DFT-r2SCAN gives In2Rh3Sc (P-3m1) an elastic modulus c11 of 268 GPa, an elastic modulus c12 of 118 GPa, an elastic modulus c13 of 112 GPa, an elastic modulus c33 of 279 GPa, an elastic modulus c44 of 57.4 GPa and an elastic modulus c14 of -20.8 GPa.
DFT-r2SCAN gives OsSbSe (P21/c) an elastic modulus c11 of 273 GPa, an elastic modulus c12 of 78.8 GPa, an elastic modulus c13 of 75.8 GPa, an elastic modulus c22 of 324 GPa, an elastic modulus c23 of 65.0 GPa and an elastic modulus c33 of 283 GPa.
DFT-r2SCAN predicts that Sc3MgZn8 (P3m1) has an elastic modulus c11 of 164 GPa, an elastic modulus c12 of 52.1 GPa, an elastic modulus c13 of 45.8 GPa, an elastic modulus c33 of 173 GPa, an elastic modulus c44 of 56.9 GPa and an elastic modulus c14 of 8.1 GPa.
DFT-r2SCAN predicts that Al3Pd (P21/m) has an elastic modulus c46 of -3.2 GPa.
DFT-r2SCAN gives S24Zr13 (P-1) an elastic modulus c45 of -4.8 GPa, an elastic modulus c46 of 2.9 GPa and an elastic modulus c56 of 0.2 GPa.
r2SCAN+rVV10 gives C12H10Br2N2 (P21/c) an elastic modulus c11 of 38.9 GPa, an elastic modulus c12 of 5.8 GPa, an elastic modulus c13 of 9.2 GPa, an elastic modulus c22 of 15.7 GPa, an elastic modulus c23 of 11.1 GPa and an elastic modulus c33 of 18.2 GPa.
DFT-r2SCAN gives CCa2Fe2Ge2 (C2/m) an elastic modulus c46 of 4.1 GPa.
DFT-r2SCAN predicts that VSbS2 (C2/c) has an elastic modulus c46 of -4.2 GPa.
DFT-r2SCAN predicts that Co4Ga3Ta (I4/mmm) has an elastic modulus c11 of 338 GPa, an elastic modulus c12 of 102 GPa, an elastic modulus c13 of 153 GPa, an elastic modulus c33 of 298 GPa, an elastic modulus c44 of 120 GPa and an elastic modulus c66 of 75.0 GPa.
DFT-r2SCAN predicts that NaSrCoH6 (F-43m) has an elastic modulus c11 of 81.9 GPa, an elastic modulus c12 of 22.7 GPa and an elastic modulus c44 of 26.3 GPa.
DFT-r2SCAN gives InTi3Zn (C2/m) an elastic modulus c11 of 180 GPa, an elastic modulus c12 of 81.2 GPa, an elastic modulus c13 of 25.6 GPa, an elastic modulus c22 of 194 GPa, an elastic modulus c23 of 66.6 GPa and an elastic modulus c33 of 218 GPa.
DFT-r2SCAN gives AlCNbZr (P-6m2) an elastic modulus c11 of 299 GPa, an elastic modulus c12 of 88.9 GPa, an elastic modulus c13 of 98.1 GPa, an elastic modulus c33 of 265 GPa and an elastic modulus c44 of 119 GPa.
r2SCAN+U gives Ni15O28 (P1) an elastic modulus c45 of -53.2 GPa, an elastic modulus c46 of -3.9 GPa and an elastic modulus c56 of -1.6 GPa.
r2SCAN+U gives AgMn(PO4)2 (C2/m) (remark: elastically unstable) an elastic modulus c11 of 150 GPa, an elastic modulus c12 of 69.9 GPa, an elastic modulus c13 of 40.4 GPa, an elastic modulus c22 of 259 GPa, an elastic modulus c23 of 66.3 GPa and an elastic modulus c33 of 121 GPa.
DFT-r2SCAN gives MnSi2Zr2 (C2/m) an elastic modulus c44 of 116 GPa, an elastic modulus c55 of 94.5 GPa, an elastic modulus c66 of 111 GPa, an elastic modulus c15 of 0.1 GPa, an elastic modulus c25 of -1.7 GPa and an elastic modulus c35 of 4.8 GPa.
r2SCAN+rVV10 gives C12H32O22Yb2 (P-1) an elastic modulus c45 of 4.9 GPa, an elastic modulus c46 of 1.1 GPa and an elastic modulus c56 of 3.1 GPa.